Simulation summary

gas-phase abstraction Ru(EtCp)(dmpd) + H → Ru(cyclo[C(CHCH3)CHCHCHCH])(dmpd) + H2, dmpd: 2,4-dimethylpentadienyl / ωB97M-V//ωB97X-D3(BJ) / κ_Eckart (highest TS, 100 °C) 3.2 / κ_Eckart (highest TS, 200 °C) 2 / κ_Eckart (highest TS, 300 °C) 1.6 / κ_Eckart (highest TS, 400 °C) 1.4
gas-phase reaction CH3CH2SH + Si(NH2)4 → NH3 + Si(NH2)3(SCH2CH3), second reactant: a molecular model of an amino group; surface modeled: silicon nitride / ωB97M-V//ωB97X-D3(BJ) / κ_Eckart (highest TS, 100 °C) 1 / κ_Eckart (highest TS, 200 °C) 1 / κ_Eckart (highest TS, 300 °C) 1 / κ_Eckart (highest TS, 400 °C) 1
gas-phase ligand exchange WH2Cp2 + Zn(C2H5)2 → WH(C2H5)Cp2 + ZnH(C2H5) / ωB97M-V//ωB97X-D3(BJ) / κ_Eckart (highest TS, 100 °C) 1 / κ_Eckart (highest TS, 200 °C) 1 / κ_Eckart (highest TS, 300 °C) 1 / κ_Eckart (highest TS, 400 °C) 1
gas-phase reaction Al(CH3CH(CH3)O)(CH3)2 + Si(OCH3)(OSiH3)3 → Al(OSi(OSiH3)3)(CH3)2 + CH3CH(CH3)OCH3, second reactant: a molecular model of a methoxy group; surface modeled: silica / ωB97M-V//ωB97X-D3(BJ) / κ_Eckart (highest TS, 100 °C) 1.3 / κ_Eckart (highest TS, 200 °C) 1.2 / κ_Eckart (highest TS, 300 °C) 1.1 / κ_Eckart (highest TS, 400 °C) 1.1
the gas-phase protolysis IrF6 + HI → IrF5I + HF / ωB97M-V//ωB97X-D3(BJ) / κ_Eckart (highest TS, 100 °C) 1 / κ_Eckart (highest TS, 200 °C) 1 / κ_Eckart (highest TS, 300 °C) 1 / κ_Eckart (highest TS, 400 °C) 1
reaction MoOCl4(g) + SiHCl3(g) → MoO(SiCl3)Cl3(g) + HCl(g) / ωB97M-V//ωB97X-D3(BJ) (ωB97X-V for some structures) / κ_Eckart (highest TS, 100 °C) 1.7 / κ_Eckart (highest TS, 200 °C) 1.4 / κ_Eckart (highest TS, 300 °C) 1.2 / κ_Eckart (highest TS, 400 °C) 1.2
gas-phase oxidative-addition pathway from IrCl3 + HCl to IrHCl4 / ωB97M-V//ωB97X-D3(BJ) / κ_Eckart (highest TS, 100 °C) 1.5 / κ_Eckart (highest TS, 200 °C) 1.3 / κ_Eckart (highest TS, 300 °C) 1.2 / κ_Eckart (highest TS, 400 °C) 1.1
homogeneous gas reaction of Ru(C6H6) with N2O yielding RuO(C6H6) and N2 by transfer of an oxygen atom / ωB97M-V//ωB97X-D3(BJ) (ωB97X-V for some structures) / ratio of the Eckart tunneling-corrected to the uncorrected rate constant at 100 °C (highest TS, singlet pathway) 1 / ratio of the Eckart tunneling-corrected to the uncorrected rate constant at 200 °C (highest TS, singlet pathway) 1 / ratio of the Eckart tunneling-corrected to the uncorrected rate constant at 300 °C (highest TS, singlet pathway) 1 / ratio of the Eckart tunneling-corrected to the uncorrected rate constant at 400 °C (highest TS, singlet pathway) 1
bimolecular gas-phase addition step SiH2Cl2 + WOCl4 → W(SiH2ClO)Cl5 / ωB97M-V//ωB97X-D3(BJ) / κ_Eckart (highest TS, 100 °C) 1 / κ_Eckart (highest TS, 200 °C) 1 / κ_Eckart (highest TS, 300 °C) 1 / κ_Eckart (highest TS, 400 °C) 1
gas-phase abstraction pathway from B(CH3)3 + H to B(CH2)(CH3)2 + H2 / ωB97M-V//ωB97X-D3(BJ) / κ_Eckart (highest TS, 100 °C) 3.9 / κ_Eckart (highest TS, 200 °C) 2.3 / κ_Eckart (highest TS, 300 °C) 1.8 / κ_Eckart (highest TS, 400 °C) 1.5
gas-phase abstraction Ir(EtCp)(chd) + OH → Ir(cyclo[C(CH2CH2)CHCHCHCH])(chd) + H2O, chd: 1,3-cyclohexadiene / ωB97M-V//ωB97X-D3(BJ) / κ_Eckart (highest TS, 100 °C) 1 / κ_Eckart (highest TS, 200 °C) 1 / κ_Eckart (highest TS, 300 °C) 1 / κ_Eckart (highest TS, 400 °C) 1
bimolecular gas-phase addition step SiH2Cl2 + MoOF4 → Mo(SiH2ClO)ClF4 / ωB97M-V//ωB97X-D3(BJ) / κ_Eckart (highest TS, 100 °C) 1 / κ_Eckart (highest TS, 200 °C) 1 / κ_Eckart (highest TS, 300 °C) 1 / κ_Eckart (highest TS, 400 °C) 1
gas-phase abstraction reaction of WBr5 with CH3 to give WBr4 and CH3Br / ωB97M-V//ωB97X-D3(BJ) / κ_Eckart (highest TS, 100 °C) 1 / κ_Eckart (highest TS, 200 °C) 1 / κ_Eckart (highest TS, 300 °C) 1 / κ_Eckart (highest TS, 400 °C) 1
gas-phase proton-transfer reaction Ga(C2H5)3 + HI → Ga(C2H5)2I + C2H6 / ωB97M-V//ωB97X-D3(BJ) / κ_Eckart (highest TS, 100 °C) 1.2 / κ_Eckart (highest TS, 200 °C) 1.1 / κ_Eckart (highest TS, 300 °C) 1.1 / κ_Eckart (highest TS, 400 °C) 1.1
the gas-phase protolysis Rh(CH2CHCH2)3 + HCl → Rh(CH2CHCH2)2Cl + CH3CHCH2 / ωB97M-V//ωB97X-D3(BJ) / κ_Eckart (highest TS, 100 °C) 2.3 / κ_Eckart (highest TS, 200 °C) 1.7 / κ_Eckart (highest TS, 300 °C) 1.4 / κ_Eckart (highest TS, 400 °C) 1.3
the gas-phase addition WOCl4 + SiH4 → W(SiH3)(OH)Cl4 / ωB97M-V//ωB97X-D3(BJ) / κ_Eckart (highest TS, 100 °C) 7.1 / κ_Eckart (highest TS, 200 °C) 2.8 / κ_Eckart (highest TS, 300 °C) 1.9 / κ_Eckart (highest TS, 400 °C) 1.6
homogeneous gas reaction in which SiH2I2 and SiH2Cl2 swap ligands to yield SiHClI2 and SiH3Cl / ωB97M-V//ωB97X-D3(BJ) / κ_Eckart (highest TS, 100 °C) 1 / κ_Eckart (highest TS, 200 °C) 1 / κ_Eckart (highest TS, 300 °C) 1 / κ_Eckart (highest TS, 400 °C) 1
the gas-phase reaction Al(CH3)3 + Si(NH2)4 → Al(CH3)2(NH2) + Si(CH3)(NH2)3, second reactant: a molecular model of an amino group; surface modeled: silicon nitride / ωB97M-V//ωB97X-D3(BJ) / κ_Eckart (highest TS, 100 °C) 1 / κ_Eckart (highest TS, 200 °C) 1 / κ_Eckart (highest TS, 300 °C) 1 / κ_Eckart (highest TS, 400 °C) 1
reaction SiHCl3(g) + SiH4(g) → SiH3SiCl3(g) + H2(g) / ωB97M-V//ωB97X-D3(BJ) / κ_Eckart (highest TS, 100 °C) 6 / κ_Eckart (highest TS, 200 °C) 2.6 / κ_Eckart (highest TS, 300 °C) 1.8 / κ_Eckart (highest TS, 400 °C) 1.5
the gas-phase ligand exchange SiH3N(CH3)2 + Zn(C2H5)2 → SiH2(CH2CH3)(N(CH3)2) + ZnH(C2H5) / ωB97M-V//ωB97X-D3(BJ) / κ_Eckart (highest TS, 100 °C) 1.1 / κ_Eckart (highest TS, 200 °C) 1.1 / κ_Eckart (highest TS, 300 °C) 1 / κ_Eckart (highest TS, 400 °C) 1
gas-phase reaction HF + cyclo[OSiH2OSiH2OSiH2OSiH2] → HOSiH2OSiH2OSiH2OSiH2F, second reactant: a molecular model of a siloxane ring of four Si; surface modeled: silica / ωB97M-V//ωB97X-D3(BJ) / κ_Eckart (highest TS, 100 °C) 1.3 / κ_Eckart (highest TS, 200 °C) 1.2 / κ_Eckart (highest TS, 300 °C) 1.1 / κ_Eckart (highest TS, 400 °C) 1.1
the gas-phase oxidative addition CuCl + HCl → CuHCl2 / ωB97M-V//ωB97X-D3(BJ) / Eckart tunnelling factor for the highest-energy transition state of the triplet pathway at 100 °C 1.4 / Eckart tunnelling factor for the highest-energy transition state of the triplet pathway at 200 °C 1.2 / Eckart tunnelling factor for the highest-energy transition state of the triplet pathway at 300 °C 1.1 / Eckart tunnelling factor for the highest-energy transition state of the triplet pathway at 400 °C 1.1
gas-phase reaction CH3CH2SH + SiF(OSiH3)3 → HF + Si(OSiH3)3(SCH2CH3), second reactant: a molecular model of a fluoride; surface modeled: silica / ωB97M-V//ωB97X-D3(BJ) / κ_Eckart (highest TS, 100 °C) 1.4 / κ_Eckart (highest TS, 200 °C) 1.2 / κ_Eckart (highest TS, 300 °C) 1.1 / κ_Eckart (highest TS, 400 °C) 1.1
gas-phase reaction NH3 + SiF(OSiH3)3 → HF + Si(NH2)(OSiH3)3, second reactant: a molecular model of a fluoride; surface modeled: silica / ωB97M-V//ωB97X-D3(BJ) / κ_Eckart (highest TS, 100 °C) 1 / κ_Eckart (highest TS, 200 °C) 1 / κ_Eckart (highest TS, 300 °C) 1 / κ_Eckart (highest TS, 400 °C) 1